Crystal & Space group & System & Functional & Remark & Result \\
\hline
amorphous In-Ga-Zn-O (In:Ga:Zn = 5:1:3) & - & O atom (neighbours Zn at 1.92 Å (which has 4 O), Ga at 1.94 Å (5 O), In at 2.19 Å (5 O), In at 2.35 Å (6 O); 3.21 Å from the defect) at an O vacancy (charge +2; the missing O was bonded to 1 Ga and 2 Zn; nearest metals Zn at 2.4 Å, Ga at 2.5 Å, Zn at 2.7 Å, Zn at 3.0 Å and Zn at 3.4 Å) & r2SCAN meta-GGA & not checked against measurements; a learned potential made the glass; includes a lasting rearrangement of the glass; without the cell's charged background, about 0.2 eV higher per unit of positive charge; with the core hole its sign may differ & initial-state O 1s binding energy relative to the average for oxygen in the defect-free film 0.25 eV; O 1s binding energy shift in the initial-state approximation, relative to the same atom without the defect -0.54 eV \\
amorphous ternary oxide containing indium and gallium in a mole ratio of 1 to 5 & - & O atom (neighbours Ga at 1.80 Å (which has 4 O), Ga at 1.80 Å (4 O); 2.68 Å from the defect) at an O vacancy holding one H (charge -1; as H on metal; the missing O was bonded to 3 Ga; nearest metals Ga at 1.6 Å, In at 1.8 Å, Ga at 2.1 Å, Ga at 3.1 Å and Ga at 3.4 Å) & r2SCAN meta-GGA & not checked against measurements; a learned potential made the glass; metals trap two of the electrons, and in HSE06 such forms are almost never as stable as charge +1; without the cell's charged background, about 0.2 eV higher per unit of positive charge; with the core hole its sign may differ & initial-state O 1s binding energy relative to the average for oxygen in the defect-free film -0.86 eV; O 1s binding energy shift in the initial-state approximation, relative to the same atom without the defect -1.37 eV \\
pyridine adsorbed on bare wurtzite ZnO(10-10) & - & coverage 0.75 per nm², intact & r²SCAN+rVV10 & - & binding energy to the surface (negative if bound) -1.52 eV \\
gas-phase reaction InH2(NEt2) → InH + HNEt2 & - & - & CCSD(T)//PBE0-D3(BJ) & not checked against measurements & ΔH‡_298K for a single step 183.2 kJ/mol \\
β-trisilicon tetranitride & - & vacancy–silicon complex (Vac$_{N}$–Si$_{N}$), charge -3, spin 1/2, on the N site with 3 Si at a mean 1.74 Å and the N site with 3 Si at a mean 1.74 Å, about C1 symmetry, nucleus: Si with 3 N at 1.75 to 1.80 Å and 1 Si at 2.18 Å, 5.21 Å from the atom with the most spin & HSE06 hybrid DFT & - & ∫(ρ↑ − ρ↓) dV over the atom's Voronoi cell 0.014 electrons; PAW-sphere s spin population of the atom 0.005 electrons; p-orbital spin population in the atom's PAW sphere 0.004 electrons; d-orbital spin population in the atom's PAW sphere 0.002 electrons \\
Hf on S's site in free-standing monolayer 1T-HfS2 & - & - & dielectric-dependent range-separated hybrid r²SCAN & a further charge may be stable; a charge is only barely stable & lowest-energy charge state for a mid-gap Fermi level 2 e; maximum stable defect charge q$_{max}$ 2 e; minimum stable charge state -2 e \\
single Y atom on freestanding 1H-MoSe$_2$ monolayer with one Se vacancy in the top Se layer & - & - & RPBE on r²SCAN+rVV10 geometries & the same calculation in r2SCAN+rVV10 missed its lab check & maximum binding energy over all sites, relative to the free atom (positive = bound) 4.73 eV; E$_{TS}$ (through-sheet penetration, free atom = 0) 0.25 eV; energy at the global minimum site vs. adatom on the pristine sheet -3.33 eV; energy change from an adatom on the pristine sheet to the transition state for crossing the sheet 1.64 eV \\
free-standing wurtzite (P6_3mc) GaN(11$\bar{2}$0) slab with 10 cation layers & - & in-plane lattice: relaxed, reference area: as cut, surfaces: bare & r²SCAN on r²SCAN+rVV10 geometries & not checked against measurements & surface energy σ (mean of both faces) 1.96 J/m²; energy relative to bulk wurtzite (P63mc) 349.8 meV per cation; absolute vacuum-level difference between the two surfaces 0.00 eV \\
alpha-quartz silicon dioxide & P3$_2$21 & fluorine–fluorine complex (F$_{O}$–F$_{O}$), charge -1, spin 1/2, about C1 symmetry, nucleus: Si with 1 F at 1.65 Å, 2 O at 1.70 Å and 1 Si at 2.35 Å, part of the defect and with the most spin & DD-PBE0 on HSE06 geometries & this charge is never the stable one & ∫(ρ↑ − ρ↓) dV over the atom's Voronoi cell 0.444 electrons \\
an extra Cu atom in borosilicate glass with four B to 15 Si & - & charge 0, mean over cells & PBEsol on r²SCAN geometries & not checked against measurements; the glass is a bond-switching model & diffusion barrier for 10 Å of travel starting at the global-minimum site 0.38 eV \\
bare (001) face of TiSi$_2$ in the C54 structure (Strukturbericht notation) & - & bis(dimethylamino)dimethylsilane adsorbed, 1.57 nm² supercell & r²SCAN+rVV10 & the slab has a lower form & adsorption-induced change in cell dipole moment, positive with the positive end outward 0.74 e Å; ΔWF upon adsorption -0.87 eV; ZPE correction to E$_{ads}$ 0.05 eV; harmonic-limit adsorption entropy at 250 °C, 1 bar -219 J/(mol K) \\
carbon-bridged OSG (SiCOH) with bridging CH$_2$:O = 1:3 (model Si$_{32}$C$_{16}$O$_{48}$H$_{32}$) & - & reaction Si-C + NH3 → Si-NH2 + H-C of one molecule with one Si-C bond, one bond chosen as representative, 1.85 Å long, coordination 2 O + 2 C at the attacked Si and 2 H + 2 Si at the leaving C, angles to the bond at that C 110°, 110°, 111° & PBE0-D3(BJ) on r²SCAN+rVV10 geometries & barely checked against measurements; the glass is a bond-switching model; probably about 0.2 eV too low, to judge by coupled cluster on molecules & energy of the activated complex relative to the free gas and the bare glass 2.17 eV; reaction barrier measured from the molecule's most stable state beside the bond 2.67 eV \\
gaseous Co(CH2CHCH2)(CO)3 & - & 10 Pa in 100 Pa of N2 & unimolecular rate theory on CCSD(T)//PBE0-D3(BJ) & the same calculation in ωB97M-V missed its lab check on main-group rates; a large T1 diagnostic & upper-limit log10 k$_{tot}$ (k$_{tot}$ in s⁻¹), single-step unimolecular dissociation, all channels, 100 °C 2.4; upper-limit log10 k$_{tot}$ (k$_{tot}$ in s⁻¹), single-step unimolecular dissociation, all channels, 200 °C 4.6; upper-limit log10 k$_{tot}$ (k$_{tot}$ in s⁻¹), single-step unimolecular dissociation, all channels, 300 °C 5.7; upper-limit log10 k$_{tot}$ (k$_{tot}$ in s⁻¹), single-step unimolecular dissociation, all channels, 400 °C 6.3 \\
amorphous HfO$_2$ surface bearing 6.7 OH groups per nm² & - & reaction [C4H4N]* + HfCp(NMe2)3 → NMe2* + [C4H4N]Hf(C5H5)(NMe2)2 (HfCp(NMe2)3 = (cyclopentadienyl)tris(dimethylamido)hafnium) at a full inhibitor layer of pyrrole (bound by pyrrole + OH* → C4H4N* + H2O; 3.3 per nm²), 1.19 nm² supercell & optB88-vdW//r²SCAN+rVV10 & not checked against measurements; an unconfirmed saddle; one patch of a glass that a learned potential made & E$_{TS}$ relative to the separated reactants 0.08 eV; barrier height measured from the adsorbed state 1.35 eV \\
bare W(110) & - & ordered monolayer of the carboxylic acid C13H26O2 (R-COOH → RCOO* + ½ H2, R = dodecyl), 3.54 molecules per nm², 1 per cell & r²SCAN+rVV10 on rev-vdW-DF2 geometries & not checked against measurements; a carboxylate has bent over, and binds through its carbon too; a packing with broken molecules is lower, so the layer may not last & ΔE$_{rxn}$ per molecule (vs uncoated surface + gas, negative if favourable) -3.38 eV \\
Bi$_5$TiLa$_3$ & P6$_3$/mcm & r2SCAN-optimized geometry & HSE06 hybrid DFT & without dispersion, so weakly bound layers or chains may lie too far apart & (ρ₀λ)_a, constant mean free path 57.5 ×10⁻¹⁶ Ω m²; c-axis ρ₀λ figure of merit in the constant-mean-free-path approximation 19.7 ×10⁻¹⁶ Ω m²; ρλ (constant λ, from direction-averaged σ) 35.1 ×10⁻¹⁶ Ω m² \\
gas-phase electron-impact dissociative ionization RuH$_2$(CO)$_4$ + e⁻ → H⁺ + RuH(CO)$_4$ + 2e⁻ & - & - & PBE0-D3(BJ)//ωB97X-D3(BJ) & not checked against measurements & 0 K thermochemical threshold energy 16.57 eV \\
initially clean Si(100)-p(2×2) with buckled dimers after adsorption of 5.1 Cl atoms per nm² & - & reaction 1/2 Cl2(g) → Cl(surface), 1.18 nm² surface cell & RPBE//r²SCAN+rVV10 & r2SCAN+rVV10 missed its lab check on metals & coverage-averaged reaction energy, 0 → this coverage -2.37 eV; mean energy change of the reaction on going from 3.4 nm⁻² to this coverage -2.38 eV \\
F⁻-promoted Si–O bond hydrolysis of the SiO$_2$ cluster model Si(OH)F$_2$-OSiH$_3$ in water & - & 3 extra explicit H2O, [etchant] = 1 M, associative pathway & PBE0-D3(BJ)/SMD//B3LYP-D4 & this method missed its lab check; the change with temperature is unreliable & common logarithm of the transition-state theory (TST) rate per bond per second in 1 molar etchant at 80 °C 4.5 \\
H$_3$O⁺-promoted hydrolysis of the Si–N bond of the Si3N4 model cluster Si(OH)$_3$-NH$_2$ in water & - & 3 extra explicit H2O, [etchant] = 1 M, associative pathway & ωB97M-V/SMD//B3LYP-D4 & this method missed its lab check; ωB97M-V's Si-N barriers are far below those from measured etch rates & ΔG‡ component at 25 °C from the electronic energy in vacuum 29.0 kJ/mol; solvation part of ΔG$_{act}$ (continuum model, T = 25 °C) 4.8 kJ/mol; ZPE correction to the activation free energy at 25 °C -6.4 kJ/mol; thermal enthalpy correction to ΔG‡ (excluding ZPE) at 25 °C -2.2 kJ/mol; ΔG‡ − ΔH‡ at 25 °C (entropic term, −TΔS‡) 3.7 kJ/mol \\
amorphous Al$_2$O$_3$ surface bearing 7.2 OH groups per nm² & - & reaction Mo(CO)6 → Mo(CO)5* + CO at a full inhibitor layer of hexafluoroacetylacetone (enol) (bound by Hhfac + OH* → C5HO2F6* + H2O; 2.7 per nm²), less one molecule per cell,, 1.11 nm² supercell & rev-vdW-DF2//r²SCAN+rVV10 & not checked against measurements; an unconfirmed saddle; one patch of a glass that a learned potential made; the slab has a lower form & E$_{TS}$ relative to the separated reactants 1.72 eV; barrier height measured from the adsorbed state 2.07 eV \\
bare TiN(100) & - & reaction [CH3O]* + Hf(NMe2)4 → NMe2* + [CH3O]Hf(NMe2)3 (Hf(NMe2)4 = tetrakis(dimethylamido)hafnium) at a full inhibitor layer of trimethoxy(propyl)silane (bound by Si(nPr)(OMe)3 → SiC5H13O2* + CH3O*; 1.7 per nm²), 1.78 nm² cell & r²SCAN+rVV10 & not checked against measurements; an unconfirmed saddle & E$_{TS}$ relative to the separated reactants 0.31 eV \\
gas-phase abstraction Mo(N(CH3)2)4 + OH → Mo(CH3NCH2)(N(CH3)2)3 + H2O & - & - & transition-state theory with Eckart tunneling on PBE0-D3(BJ)//ωB97X-D3(BJ) & not checked against measurements; in ωB97M-V at 300 °C it's limited by collisions, so only an upper bound; spin-contaminated; part of the path wasn't followed, so the barrier may be higher; overstated, as the saddle lies below the reactants & log₁₀[k$_∞$(100 °C)/(cm³ molec⁻¹ s⁻¹)] -9.3; log₁₀[k$_∞$(200 °C)/(cm³ molec⁻¹ s⁻¹)] -9.2; log₁₀[k$_∞$(300 °C)/(cm³ molec⁻¹ s⁻¹)] -9.2; log₁₀[k$_∞$(400 °C)/(cm³ molec⁻¹ s⁻¹)] -9.1 \\
CH$_3$C(CH)CH$_2$ adsorbate on Ru(10$\bar{1}$5) & - & - & rev-vdW-DF2 & - & minimum adsorbate–surface C–Ru distance 2.06 Å; minimum adsorbate–surface H–Ru distance 1.99 Å; longest C–C bond in the adsorbed species 1.51 Å; d(C–H) in the adsorbate 1.15 Å \\
one Ir adatom on unsupported graphene with a hexagonal hexavacancy, one whole carbon ring taken out & - & - & HSE06+rVV10 on r²SCAN+rVV10 geometries & the same calculation in r2SCAN+rVV10 missed its lab check & maximum binding energy over all sites, relative to the free atom (positive = bound) 8.22 eV; energy at the global minimum site vs. adatom on the pristine sheet -7.05 eV \\
excess La atom in non-crystalline LaAlO$_3$ & - & charge state q = +3, arithmetic mean over cells & r2SCAN meta-GGA & a learned potential made the glass & Bader charge of lanthanum (La) at the beginning of the diffusion hop 2.13 e; M$_{tot}$ (initial state of migration) 0 μB; nearest-neighbor distance of La in the initial state of migration 2.37 Å; E$_{strain}$ of the glass (initial state of migration) 5.54 eV \\
the gas-phase dissociation Fe(acac) → Fe + acac & - & acac: acetylacetonato & ωB97M-V//ωB97X-D3(BJ) & not checked against measurements; a ground state's spin is unsure & 0 K bond dissociation energy 3.22 eV \\
Al$_3$Sc(111)/N-terminated TiN(111) coincidence interface with an interstitial C atom & - & area per solute 0.87 nm², supercell with 1:4 surface cells, rotation angle 0°, in-plane strains in TiN of -3.4% and -3.4% & RPBE & not checked against measurements; an idealized interface, with no sites tried inside the TiN & segregation energy at the most stable site, relative to an interstitial site in bulk Al$_3$Sc (negative = favourable) 0.11 eV \\
gas-phase dissociation Ta(NtBu)(NMe2) → Ta(NMe2) + NtBu & - & - & B2GP-PLYP-D3(BJ)//ωB97X-D3(BJ) & not checked against measurements; spin-contaminated & 0 K bond dissociation energy 6.28 eV \\
indium(III) phosphide & F$\bar{4}$3m & O_P at the (111) intrinsic stacking fault, charge state +1 & HSE06 on r²SCAN geometries (VASP) & not checked against measurements; uncertain by about 0.005 eV from the potential step across the fault & dopant segregation energy at the site closest to the fault plane, taken from the side of the polar fault with the lower dopant energy, negative values meaning segregation is favored -0.001 eV; minimum segregation energy over sites near the planar fault, for the side of the polar fault on which the defect has the lower energy, negative if bound to the fault -0.023 eV \\
the gas-phase ion-pair formation e⁻ + Rh(acac)(cod) → Rh(acac)⁻ + cod⁺ + e⁻ & - & acac: acetylacetonato, cod: 1,5-cyclooctadiene & PBE0-D3(BJ)//ωB97X-D3(BJ) & not checked against measurements; the double hybrid and the other functionals disagree; a ground state's spin is unsure & 0 K thermochemical threshold energy 11.53 eV \\
bare NiAl(110) & - & Cl atom (bonded to Ga) of intact adsorbed GaCl3, coverage 1.08 per nm² & PBEsol ΔSCF on r²SCAN+rVV10 geometries & its lab check passed, but had no case like this; at best metastable, as a reacted form is lower & Fermi-referenced Cl 2p3/2 XPS binding energy calibrated to a single measured peak 198.29 eV \\